First-principles data

1. Si(110), with one H on each top Si atom, etch step (*Si)(*SiH)2Si• + ClF3(g) → (*Si)(*SiH)2SiF + ClF2(g) (the dangling bond taking F from ClF3), 1.25 nm² cell: HSE06-D3(BJ)//r2SCAN+rVV10 (remark: its k-points omit Γ, so the gap may be too wide) calculated band gap of the thin slab before the reaction step, including surface states 1.57 eV, highest occupied level of the slab relative to the vacuum level before reaction -5.28 eV, pre-reaction lowest unoccupied energy level of the slab with respect to vacuum -3.71 eV